Relaxed structures from a DFT study of C on Si's site near the interface of SiO2 on the polar faces of 4H-SiC

They can include metastable forms and reference structures, such as a clean host or a free molecule. Learned potentials proposed many of the starting structures, and made any amorphous part.

A periodic cell (C92H8O63Si119, charge +4), relaxed in r2SCAN:
282
Lattice="11.0972 0 0 -0.4268 11.089 0 -0.8096 0.6209 25.9901" pbc="T T T"
C 4.048 4.648 0.463
C 3.152 7.64 0.549
C 4.945 1.646 0.585
C 0.942 5.302 0.641
C 10.855 0.127 0.729
C 7.971 1.063 0.678
C 1.884 2.401 0.714
C 10.003 3.064 0.745
C 7.021 3.903 0.74
C 9.203 6.063 0.734
C 6.161 6.877 0.654
C 8.284 9.046 0.667
C 5.3 9.831 0.74
C 2.322 10.59 0.712
C 0.189 8.313 0.759
Si 2.753 5.894 1.135
Si 3.627 2.916 1.187
Si 7.019 10.346 1.233
Si 1.456 0.681 1.347
Si 6.577 2.193 1.317
Si 0.584 3.586 1.349
Si 5.721 5.153 1.261
Si 7.83 7.374 1.331
Si 4.86 8.108 1.283
Si 1.902 8.856 1.299
Si 4.029 11.07 1.321
Si 8.723 4.323 1.36
Si -0.229 6.651 1.426
Si 9.975 9.533 1.353
Si 9.632 1.381 1.467
C 3.619 2.909 3.126
C 2.74 5.858 3.088
C 1.468 0.685 3.231
C 6.596 2.16 3.203
C 0.615 3.627 3.225
C 8.731 4.373 3.23
C 5.722 5.124 3.163
C 7.878 7.329 3.202
C 4.871 8.083 3.175
C 1.904 8.823 3.194
C 10.001 9.536 3.233
C 7.035 10.325 3.157
C 4.036 11.051 3.207
C 9.6 1.403 3.303
C -0.225 6.586 3.257
Si 6.163 0.444 3.841
Si 3.182 1.195 3.833
Si 5.301 3.401 3.818
Si 2.338 4.139 3.793
Si 7.428 5.607 3.835
Si 4.442 6.358 3.799
Si 1.5 7.098 3.832
Si 6.578 8.592 3.811
Si 3.602 9.327 3.84
Si 0.208 1.911 3.899
Si 8.293 2.647 3.87
Si 10.438 4.857 3.87
Si 9.573 7.832 3.877
Si 0.619 10.048 3.86
Si 8.721 10.77 3.879
C 6.168 0.427 5.736
C 3.183 1.182 5.74
C 5.31 3.39 5.722
C 2.34 4.135 5.712
C 10.44 4.862 5.75
C 7.438 5.607 5.727
C 4.448 6.354 5.705
C 1.49 7.086 5.727
C 6.586 8.575 5.712
C 3.605 9.315 5.737
C 0.199 1.91 5.777
C 8.294 2.643 5.752
C 9.581 7.819 5.754
C 0.621 10.042 5.756
C 8.722 10.766 5.762
Si 5.726 5.118 6.347
Si 1.482 0.678 6.393
Si 9.578 1.407 6.377
Si 6.584 2.146 6.367
Si 3.611 2.9 6.373
Si 0.637 3.638 6.37
Si 8.725 4.371 6.36
Si 2.76 5.852 6.369
Si -0.217 6.588 6.362
Si 7.861 7.336 6.351
Si 4.881 8.075 6.358
Si 1.907 8.809 6.379
Si 10.012 9.544 6.39
Si 7.014 10.287 6.384
Si 4.036 11.035 6.379
C 8.727 4.367 8.243
C 5.721 5.121 8.236
C -0.215 6.591 8.241
C 7.858 7.342 8.23
C 1.477 0.679 8.287
C 9.574 1.401 8.257
C 6.577 2.134 8.255
C 3.61 2.894 8.279
C 0.641 3.637 8.258
C 2.756 5.851 8.272
C 4.883 8.074 8.258
C 1.905 8.806 8.273
C 10.009 9.546 8.277
C 7.01 10.288 8.28
C 4.032 11.029 8.281
Si 6.988 3.863 8.836
Si 9.162 6.123 8.826
Si 7.873 0.922 8.921
Si 4.881 1.655 8.944
Si 1.911 2.405 8.93
Si 10.035 3.115 8.857
Si 4.031 4.612 8.921
Si 1.054 5.354 8.915
Si 6.161 6.838 8.889
Si 3.189 7.572 8.919
Si 0.2 8.308 8.905
Si 8.296 9.053 8.905
Si 5.308 9.789 8.927
Si 2.333 10.528 8.92
Si -0.661 11.273 8.914
C 10.049 3.097 10.732
C 6.975 3.854 10.69
C 9.156 6.13 10.678
C 7.873 0.928 10.834
C 1.903 2.416 10.84
C 4.031 4.614 10.832
C 1.048 5.349 10.827
C 6.158 6.838 10.789
C 3.189 7.575 10.829
C 0.19 8.302 10.798
C 8.289 9.052 10.802
C 5.303 9.792 10.836
C 2.324 10.53 10.812
C -0.672 11.283 10.808
C 4.873 1.656 10.878
Si 8.706 4.38 11.117
Si 1.463 0.686 11.439
Si 5.756 5.107 11.408
Si -0.268 6.572 11.421
Si 7.866 7.314 11.409
Si 1.887 8.811 11.449
Si 10.001 9.553 11.421
Si 9.575 1.432 11.489
Si 6.596 2.174 11.477
Si 3.591 2.91 11.537
Si 0.596 3.634 11.488
Si 2.755 5.855 11.481
Si 4.889 8.074 11.495
Si 7.009 10.291 11.47
Si 4.011 11.009 11.516
C 8.761 4.313 12.843
C 1.478 0.671 13.29
C 5.824 5.072 13.281
C -0.284 6.529 13.318
C 7.904 7.26 13.299
C 1.879 8.793 13.32
C 10.013 9.551 13.284
C 6.621 2.174 13.403
C 0.569 3.621 13.427
C 2.787 5.858 13.38
C 4.92 8.054 13.434
C 7.02 10.275 13.355
C 4.016 10.977 13.436
C 9.586 1.442 13.457
C 3.582 2.916 13.501
Si 7.628 5.441 13.837
Si 8.347 2.878 13.927
Si 10.194 4.798 13.893
Si 1.414 7.077 13.944
Si 9.59 7.816 13.891
Si 0.605 10.046 13.932
Si 6.162 0.433 14.022
Si 3.149 1.144 14.038
Si 0.226 1.873 14.044
Si 5.345 3.416 14.013
Si 4.551 6.301 13.968
Si 6.657 8.529 14.017
Si 8.722 10.772 13.988
Si 2.236 4.206 14.093
Si 3.545 9.22 14.105
C 8.704 4.419 15.172
H 1.251 7.149 15.388
O 9.535 7.936 15.513
O 6.061 0.447 15.624
O 5.538 3.635 15.627
O 4.813 6.157 15.578
O 6.997 8.551 15.634
O 0.636 10.201 15.566
O 8.734 10.502 15.606
O 2.926 0.989 15.659
O 0.44 1.659 15.683
O 1.948 4.51 15.683
O 3.308 8.956 15.71
Si 8.492 8.993 16.202
Si 1.494 0.513 16.311
H 8.675 4.466 16.259
Si 5.181 4.911 16.576
H 10.425 1.97 17.08
Si 2.379 5.149 17.134
O 2.466 6.76 17.107
Si 6.225 0.758 17.205
Si 3.088 8.258 17.2
O 7.438 1.811 17.348
O 3.849 4.54 17.401
O 6.243 5.287 17.719
O 4.871 1.438 17.787
O 4.582 8.187 17.81
O 8.785 8.929 17.758
O 10.037 1.652 17.903
O 6.107 10.412 17.9
O 1.125 11.417 17.906
O 2.067 9.073 18.165
O 1.464 4.617 18.347
Si 8.614 2.178 18.406
O 8.65 3.799 18.61
Si 5.587 9.094 18.698
O 8.947 6.521 18.936
Si 8.442 8.059 19.077
Si 1.354 10.246 19.055
Si 4.492 2.207 19.171
O 2.928 2.602 19.235
O 6.827 8.18 19.208
Si 5.816 5.029 19.314
O 5.432 3.468 19.451
Si 8.625 5.073 19.624
O 8.263 1.33 19.745
Si 1.84 3.707 19.654
H 4.743 5.923 19.742
O -0.129 9.91 19.675
O 4.738 9.578 19.963
O 0.482 3.012 20.185
O 7.133 5.243 20.225
O 4.825 1.158 20.347
O 2.36 10.612 20.294
O 9.166 8.714 20.385
C -0.985 9.643 20.747
Si 3.943 10.748 20.711
O 9.659 4.753 20.818
O 2.405 4.631 20.893
Si 8.808 0.945 21.209
O 9.482 10.806 21.207
Si -0.545 3.506 21.342
O 0.977 6.676 21.688
O 9.623 2.253 21.752
O -0.242 9.121 21.832
O 7.457 0.7 22.138
Si 1.594 5.242 22.158
O 4.502 10.629 22.238
O 0.384 4.186 22.529
Si 0.139 7.731 22.578
Si 5.661 11.485 22.992
O 9.915 6.908 23.133
O 2.478 5.55 23.501
O 5.289 1.603 23.728
O 1.097 8.054 23.874
O 8.826 4.504 24.07
O 4.125 3.727 24.174
O 3.924 8.191 24.215
O 2.653 1.614 24.311
O 9.766 2.063 24.317
O 5.076 6.005 24.278
O 6.696 8.25 24.258
O 2.431 10.163 24.313
O 8.721 10.39 24.31
O 6.149 10.671 24.31
O 0.012 11.269 24.298
Si 9.573 5.937 24.355
Si 3.666 5.196 24.538
Si 4.126 2.214 24.647
Si 2.414 8.59 24.65
Si 5.312 7.534 24.755
Si 7.32 9.692 24.787
Si 1.518 11.359 24.843
Si 9.643 11.645 24.84
Si 8.79 3.154 25.001
O -0.126 5.813 25.246
O 7.43 2.166 25.299
O 8.568 6.802 25.337
H 0.989 3.029 25.608
H 6.241 4.506 25.634
H 4.46 10.465 25.637
H -0.647 8.879 25.654

A periodic cell (C92H8O63Si119, charge -1, net moment 1 μB), relaxed in r2SCAN:
282
Lattice="11.0972 0 0 -0.4268 11.089 0 -0.8096 0.6209 25.9901" pbc="T T T"
C 4.064 4.644 0.471
C 4.957 1.642 0.597
C 3.155 7.636 0.57
C 7.971 1.063 0.72
C 1.896 2.395 0.733
C 0.973 5.321 0.701
C 6.157 6.876 0.67
C 8.282 9.041 0.685
C 2.326 10.582 0.735
C 10.859 0.124 0.75
C 10.018 3.075 0.768
C 7.037 3.908 0.761
C 9.183 6.085 0.794
C 0.183 8.304 0.783
C 5.308 9.825 0.762
Si 2.76 5.865 1.145
Si 3.642 2.905 1.2
Si 6.601 2.191 1.333
Si 5.735 5.142 1.276
Si 7.851 7.336 1.336
Si 4.871 8.093 1.302
Si 1.897 8.834 1.313
Si 7.038 10.335 1.258
Si 4.044 11.06 1.337
Si 1.465 0.678 1.367
Si 0.613 3.591 1.361
Si 8.741 4.335 1.373
Si -0.225 6.601 1.421
Si 9.986 9.514 1.366
Si 9.646 1.381 1.48
C 3.625 2.902 3.14
C 2.755 5.849 3.104
C 1.474 0.673 3.248
C 6.596 2.158 3.22
C 0.623 3.618 3.241
C 8.738 4.364 3.248
C 5.729 5.119 3.179
C 7.874 7.325 3.22
C 4.874 8.079 3.192
C 1.908 8.81 3.208
C 10.002 9.53 3.249
C 7.037 10.316 3.178
C 4.04 11.046 3.221
C 9.604 1.397 3.317
C -0.222 6.581 3.274
Si 6.176 0.433 3.848
Si 3.188 1.183 3.843
Si 5.312 3.391 3.824
Si 2.342 4.13 3.803
Si 7.437 5.598 3.843
Si 4.448 6.347 3.803
Si 1.499 7.074 3.835
Si 6.587 8.576 3.819
Si 3.609 9.313 3.847
Si 0.213 1.902 3.9
Si 8.299 2.635 3.879
Si 10.45 4.849 3.878
Si 9.581 7.81 3.875
Si 0.624 10.03 3.866
Si 8.726 10.76 3.885
C 6.169 0.411 5.746
C 5.311 3.374 5.734
C 2.345 4.117 5.723
C 7.441 5.59 5.739
C 4.452 6.337 5.718
C 1.493 7.068 5.737
C 6.588 8.558 5.727
C 3.607 9.297 5.748
C 3.185 1.165 5.752
C 0.201 1.891 5.784
C 8.297 2.627 5.764
C 10.443 4.843 5.762
C 9.583 7.801 5.763
C 0.622 10.022 5.767
C 8.723 10.749 5.772
Si 1.483 0.662 6.397
Si 9.579 1.39 6.381
Si 6.586 2.132 6.373
Si 3.613 2.885 6.379
Si 0.642 3.623 6.375
Si 8.727 4.356 6.367
Si 5.729 5.105 6.355
Si 2.761 5.838 6.374
Si -0.216 6.573 6.366
Si 7.862 7.322 6.358
Si 4.883 8.061 6.364
Si 1.908 8.792 6.383
Si 10.01 9.526 6.393
Si 7.013 10.272 6.39
Si 4.037 11.018 6.384
C 5.727 5.109 8.246
C -0.212 6.579 8.25
C 7.863 7.329 8.242
C 1.481 0.666 8.295
C 9.578 1.388 8.261
C 6.582 2.123 8.264
C 3.615 2.882 8.289
C 0.646 3.623 8.26
C 8.732 4.354 8.252
C 2.761 5.838 8.281
C 4.887 8.062 8.268
C 1.909 8.793 8.283
C 10.012 9.533 8.285
C 7.015 10.275 8.289
C 4.036 11.017 8.291
Si 6.994 3.855 8.843
Si 9.163 6.11 8.834
Si 7.875 0.913 8.919
Si 4.883 1.648 8.945
Si 1.911 2.396 8.928
Si 10.04 3.104 8.856
Si 4.035 4.604 8.922
Si 1.054 5.343 8.912
Si 6.164 6.829 8.894
Si 3.19 7.562 8.92
Si 0.2 8.299 8.907
Si 8.297 9.043 8.909
Si 5.31 9.781 8.928
Si 2.333 10.519 8.922
Si -0.662 11.263 8.914
C 10.051 3.092 10.723
C 6.988 3.846 10.7
C 9.163 6.115 10.69
C 7.88 0.919 10.84
C 1.911 2.404 10.843
C 4.039 4.604 10.837
C 1.053 5.338 10.83
C 6.167 6.827 10.8
C 3.195 7.565 10.835
C 0.197 8.293 10.804
C 8.296 9.043 10.809
C 5.31 9.781 10.843
C 2.33 10.52 10.82
C -0.665 11.269 10.812
C 4.882 1.645 10.882
Si 8.734 4.351 11.123
Si 1.474 0.669 11.429
Si 5.771 5.086 11.406
Si -0.257 6.557 11.411
Si 7.883 7.296 11.405
Si 1.9 8.795 11.438
Si 10.014 9.537 11.411
Si 9.591 1.42 11.467
Si 6.606 2.161 11.465
Si 3.603 2.893 11.518
Si 0.604 3.614 11.469
Si 2.766 5.838 11.466
Si 4.902 8.056 11.483
Si 7.022 10.275 11.46
Si 4.022 10.994 11.502
C 8.738 4.327 12.851
C 1.478 0.66 13.293
C 5.814 5.068 13.291
C -0.284 6.523 13.317
C 7.9 7.261 13.309
C 1.881 8.784 13.322
C 10.014 9.546 13.287
C 6.62 2.166 13.405
C 0.565 3.612 13.43
C 2.783 5.847 13.378
C 4.917 8.046 13.441
C 7.021 10.269 13.359
C 4.019 10.971 13.439
C 9.585 1.439 13.456
C 3.579 2.904 13.499
Si 7.635 5.428 13.825
Si 8.356 2.865 13.91
Si 10.198 4.782 13.876
Si 4.553 6.286 13.944
Si 1.42 7.059 13.918
Si 9.597 7.802 13.868
Si 0.613 10.028 13.909
Si 6.171 0.42 13.994
Si 3.155 1.129 14.013
Si 0.228 1.858 14.012
Si 5.348 3.4 13.983
Si 6.664 8.515 13.995
Si 8.73 10.764 13.961
Si 2.245 4.185 14.06
Si 3.555 9.207 14.075
C 8.721 4.394 15.177
H 1.264 7.129 15.367
O 9.543 7.925 15.505
O 6.072 0.436 15.617
O 5.517 3.609 15.622
O 4.789 6.146 15.58
O 6.995 8.547 15.636
O 0.648 10.177 15.562
O 8.74 10.496 15.6
O 2.931 0.983 15.652
O 0.429 1.635 15.679
O 1.987 4.48 15.679
O 3.321 8.955 15.708
Si 8.497 8.982 16.168
Si 1.498 0.498 16.277
H 8.701 4.436 16.264
Si 5.182 4.896 16.544
H 10.39 1.864 16.997
Si 2.398 5.135 17.109
O 2.473 6.748 17.123
Si 6.216 0.753 17.179
Si 3.096 8.248 17.171
O 7.424 1.806 17.373
O 3.869 4.544 17.426
O 6.253 5.266 17.698
O 8.786 8.916 17.739
O 4.862 1.438 17.771
O 4.582 8.177 17.816
O 10.039 1.652 17.874
O 6.09 10.42 17.913
O 1.133 11.4 17.888
O 2.083 9.056 18.166
O 1.476 4.611 18.331
Si 8.623 2.159 18.401
O 8.655 3.778 18.631
Si 5.586 9.089 18.691
O 8.945 6.508 18.936
Si 1.368 10.238 19.036
Si 8.449 8.054 19.055
Si 4.49 2.199 19.155
O 2.927 2.597 19.244
O 6.834 8.179 19.2
Si 5.816 5.017 19.282
O 5.432 3.458 19.449
Si 1.842 3.716 19.646
Si 8.626 5.06 19.629
O 8.297 1.306 19.745
H 4.752 5.915 19.719
O -0.11 9.901 19.678
O 4.747 9.561 19.971
O 0.478 3.023 20.167
O 7.125 5.234 20.209
O 4.836 1.147 20.323
O 2.377 10.61 20.278
O 9.177 8.697 20.366
Si 3.959 10.742 20.716
O 9.656 4.744 20.825
C -0.968 9.617 20.755
O 2.408 4.639 20.881
Si 8.82 0.928 21.222
O 9.489 10.782 21.212
Si -0.534 3.501 21.35
O 9.645 2.237 21.74
O 0.973 6.659 21.698
O -0.236 9.086 21.824
O 7.456 0.702 22.124
Si 1.613 5.236 22.176
O 4.523 10.636 22.233
O 0.414 4.16 22.515
Si 0.14 7.703 22.62
Si 5.67 11.496 23.023
O 9.925 6.892 23.164
O 2.51 5.538 23.49
O 5.279 1.616 23.713
O 1.119 8.046 23.875
O 8.864 4.5 24.073
O 4.121 3.721 24.171
O 3.918 8.189 24.225
O 6.661 8.284 24.247
O 2.669 1.596 24.317
O 9.776 2.067 24.326
O 5.075 6.012 24.274
O 2.413 10.156 24.314
O 8.716 10.406 24.314
O 6.167 10.693 24.321
O 0.014 11.279 24.314
Si 9.589 5.942 24.438
Si 3.678 5.19 24.58
Si 4.131 2.215 24.686
Si 2.418 8.588 24.7
Si 5.31 7.535 24.793
Si 7.324 9.694 24.828
Si 1.519 11.355 24.884
Si 9.645 11.654 24.882
Si 8.803 3.164 25.037
O -0.088 5.752 25.243
O 7.444 2.185 25.304
O 8.532 6.796 25.33
H 1 3.022 25.628
H 6.26 4.514 25.656
H -0.653 8.876 25.678
H 4.465 10.462 25.661

A periodic cell (C92H8O63Si119, charge +1, net moment 1 μB), relaxed in r2SCAN:
282
Lattice="11.0972 0 0 -0.4268 11.089 0 -0.8096 0.6209 25.9901" pbc="T T T"
C 4.048 4.648 0.505
C 3.148 7.645 0.581
C 10.836 0.13 0.74
C 7.946 1.067 0.708
C 4.9 1.658 0.669
C 0.963 5.325 0.705
C 6.142 6.881 0.681
C 8.263 9.046 0.677
C 1.87 2.403 0.758
C 10.002 3.072 0.758
C 7.018 3.908 0.762
C 9.176 6.088 0.783
C 0.17 8.307 0.785
C 5.289 9.839 0.767
C 2.298 10.58 0.753
Si 3.604 2.919 1.249
Si 2.743 5.874 1.156
Si 7.021 10.342 1.248
Si 6.579 2.194 1.337
Si 5.726 5.148 1.286
Si 7.84 7.342 1.33
Si 4.862 8.105 1.309
Si 1.88 8.837 1.326
Si 1.44 0.681 1.373
Si 0.59 3.6 1.367
Si 8.726 4.336 1.366
Si -0.237 6.606 1.421
Si 9.969 9.519 1.358
Si 4.015 11.059 1.362
Si 9.619 1.385 1.471
C 2.743 5.859 3.112
C 6.586 2.163 3.225
C 3.608 2.913 3.168
C 0.609 3.627 3.248
C 8.728 4.371 3.243
C 5.72 5.124 3.186
C 7.868 7.331 3.215
C 4.866 8.084 3.198
C 1.897 8.816 3.217
C 9.992 9.534 3.243
C 7.027 10.325 3.174
C 4.024 11.046 3.238
C 1.458 0.682 3.253
C 9.593 1.402 3.311
C -0.23 6.585 3.274
Si 5.302 3.399 3.838
Si 2.33 4.142 3.817
Si 7.431 5.607 3.843
Si 4.441 6.354 3.814
Si 1.489 7.085 3.842
Si 6.583 8.584 3.82
Si 6.163 0.44 3.852
Si 3.174 1.19 3.855
Si 0.2 1.91 3.909
Si 8.291 2.646 3.877
Si 10.435 4.858 3.881
Si 9.573 7.818 3.876
Si 3.597 9.317 3.858
Si 0.61 10.038 3.87
Si 8.718 10.765 3.884
C 6.167 0.423 5.747
C 5.31 3.386 5.739
C 2.338 4.133 5.73
C 7.439 5.602 5.737
C 4.451 6.349 5.721
C 1.49 7.08 5.74
C 6.587 8.571 5.724
C 3.18 1.178 5.757
C 0.197 1.905 5.787
C 8.294 2.639 5.761
C 10.439 4.856 5.762
C 9.582 7.814 5.761
C 3.604 9.308 5.754
C 0.619 10.035 5.767
C 8.722 10.762 5.769
Si 1.479 0.674 6.401
Si 9.577 1.401 6.382
Si 6.585 2.142 6.374
Si 3.61 2.898 6.385
Si 0.637 3.635 6.379
Si 8.726 4.366 6.369
Si 5.728 5.116 6.358
Si 2.76 5.85 6.38
Si -0.218 6.584 6.368
Si 7.863 7.332 6.357
Si 4.883 8.071 6.367
Si 1.906 8.803 6.387
Si 10.009 9.537 6.394
Si 7.014 10.282 6.39
Si 4.035 11.03 6.388
C 8.733 4.36 8.248
C 5.728 5.113 8.244
C -0.21 6.584 8.248
C 7.865 7.334 8.236
C 1.481 0.672 8.293
C 9.579 1.393 8.257
C 6.583 2.128 8.26
C 3.614 2.887 8.287
C 0.646 3.63 8.261
C 2.761 5.844 8.281
C 4.889 8.066 8.265
C 1.91 8.799 8.281
C 10.014 9.537 8.282
C 7.016 10.281 8.284
C 4.036 11.022 8.288
Si 6.996 3.858 8.841
Si 9.166 6.115 8.832
Si 7.878 0.917 8.917
Si 4.885 1.652 8.943
Si 1.912 2.401 8.931
Si 10.043 3.107 8.855
Si 4.037 4.608 8.923
Si 1.056 5.347 8.917
Si 6.168 6.831 8.891
Si 3.193 7.566 8.921
Si 0.202 8.301 8.906
Si 8.3 9.046 8.905
Si 5.312 9.784 8.925
Si 2.334 10.523 8.922
Si -0.66 11.267 8.913
C 10.059 3.091 10.719
C 6.992 3.844 10.694
C 9.17 6.116 10.683
C 7.885 0.917 10.83
C 1.913 2.403 10.843
C 4.044 4.602 10.835
C 1.059 5.337 10.831
C 6.175 6.824 10.79
C 3.201 7.562 10.83
C 0.203 8.291 10.801
C 8.302 9.041 10.802
C 5.316 9.78 10.833
C 2.333 10.519 10.815
C -0.661 11.27 10.808
C 4.886 1.646 10.876
Si 8.738 4.352 11.114
Si 1.478 0.669 11.429
Si 5.778 5.087 11.399
Si -0.249 6.557 11.412
Si 7.889 7.295 11.4
Si 1.907 8.792 11.434
Si 10.02 9.537 11.406
Si 7.027 10.275 11.449
Si 9.594 1.422 11.462
Si 6.613 2.158 11.459
Si 3.606 2.893 11.517
Si 0.61 3.615 11.473
Si 2.772 5.838 11.469
Si 4.912 8.053 11.471
Si 4.028 10.995 11.492
C 8.752 4.33 12.839
C 1.485 0.662 13.293
C 5.827 5.066 13.281
C -0.27 6.524 13.32
C 7.913 7.261 13.301
C 1.898 8.783 13.315
C 10.026 9.547 13.277
C 7.033 10.27 13.341
C 9.594 1.445 13.442
C 6.631 2.163 13.394
C 0.575 3.611 13.436
C 2.796 5.846 13.38
C 4.939 8.039 13.416
C 4.03 10.971 13.42
C 3.591 2.904 13.492
Si 7.646 5.428 13.814
Si 8.364 2.871 13.898
Si 10.205 4.783 13.873
Si 4.57 6.283 13.939
Si 1.437 7.06 13.924
Si 9.609 7.804 13.864
Si 0.628 10.024 13.899
Si 8.741 10.773 13.938
Si 6.181 0.416 13.98
Si 3.168 1.128 14.002
Si 0.231 1.857 14.023
Si 5.361 3.397 13.974
Si 6.678 8.518 13.981
Si 3.585 9.203 14.041
Si 2.257 4.184 14.066
C 8.726 4.399 15.165
H 1.289 7.136 15.375
O 9.557 7.944 15.5
O 6.068 0.4 15.599
O 2.944 0.984 15.642
O 5.545 3.598 15.605
O 4.818 6.138 15.574
O 7.013 8.567 15.621
O 0.674 10.159 15.552
O 8.756 10.528 15.577
O 0.418 1.613 15.693
O 1.998 4.474 15.685
O 3.416 8.917 15.669
Si 8.512 9.018 16.135
Si 1.512 0.489 16.248
H 8.704 4.437 16.25
Si 5.209 4.879 16.534
Si 6.248 0.761 17.148
Si 2.435 5.108 17.119
O 2.562 6.723 17.122
Si 3.254 8.189 17.115
H 10.364 1.667 17.157
O 7.459 1.822 17.268
O 3.902 4.503 17.413
O 6.281 5.25 17.682
O 8.811 8.981 17.712
O 4.903 1.447 17.75
O 4.729 8.148 17.788
O 6.143 10.444 17.915
O 1.151 11.367 17.867
O 9.977 1.478 18.024
O 2.276 9.052 18.093
Si 8.577 2.169 18.389
O 1.519 4.611 18.358
O 8.757 3.792 18.486
O 8.933 6.487 18.699
Si 5.655 9.114 18.698
Si 8.473 8.008 18.93
Si 1.554 10.204 18.926
Si 4.51 2.199 19.133
O 2.93 2.545 19.195
Si 5.869 5.007 19.274
O 6.92 8.241 19.264
O 5.425 3.47 19.458
Si 8.7 5.064 19.48
O 0.058 9.604 19.5
Si 1.857 3.656 19.643
H 4.847 5.943 19.736
O 8.01 1.557 19.771
O 4.771 9.557 19.957
O 7.228 5.197 20.138
O 0.479 2.988 20.17
O 2.401 10.587 20.249
O 4.842 1.141 20.297
O 9.431 8.446 20.265
C -0.528 8.989 20.458
O 9.815 4.902 20.631
Si 3.988 10.743 20.703
O 2.468 4.513 20.911
Si 8.479 1.238 21.295
Si -0.562 3.587 21.279
O 8.848 10.939 21.343
O 0.019 8.882 21.618
O 9.419 2.526 21.697
O 1.088 6.572 21.697
O 7.139 1.178 22.234
Si 1.67 5.126 22.185
O 4.47 10.65 22.237
O 0.387 4.156 22.495
Si 0.264 7.557 22.655
Si 5.539 11.55 23.088
O 9.986 6.862 23.154
O 2.497 5.468 23.531
O 5.093 1.483 23.936
O 1.17 8.044 23.881
O 8.858 4.502 24.077
O 4.145 3.713 24.237
O 3.937 8.227 24.234
O 9.757 2.052 24.293
O 5.048 6.018 24.293
O 6.673 8.25 24.264
O 2.405 10.192 24.335
O 8.707 10.382 24.313
O 6.169 10.658 24.26
O -0.018 11.222 24.314
O 2.523 1.672 24.401
Si 9.6 5.926 24.441
Si 3.673 5.179 24.619
Si 2.449 8.625 24.721
Si 4 2.234 24.796
Si 5.307 7.537 24.803
Si 7.312 9.681 24.807
Si 1.469 11.362 24.905
Si 9.618 11.641 24.859
Si 8.793 3.15 25.016
O -0.076 5.75 25.249
O 7.431 2.174 25.299
O 8.559 6.807 25.325
H 0.989 3.035 25.653
H 6.236 4.51 25.658
H -0.661 8.881 25.68
H 4.445 10.483 25.665
